HSE06 hybrid DFT predicts that Ca3GaN3 (Cmcm) has a computed smallest direct band-gap energy Eg,dir of 1.34 eV and a computed energy gap including spin-orbit interaction of 1.34 eV.